First-principles data

CeThN2 (R-3m, rhombohedral) / r²SCAN / bulk modulus 138 GPa
ScNb3O9 (P21/m, monoclinic) / r²SCAN / bulk modulus 144 GPa
Sr2NbN3 (C2/c, monoclinic) / r2SCAN+rVV10 / bulk modulus 82 GPa
Hf3AlC2 MAX phase / r2SCAN+rVV10 / bulk modulus 167 GPa